Calculated properties

At the DFT (r2SCAN) level, Nb3N4 (P63/m) shows an enthalpy of formation of -1.02 eV atom⁻¹.